DFT results

Hf₃Zr₅In₂Bi₂ [Imm2] / SevenNet-0 (machine-learned potential) / energy of formation -0.2 eV per atom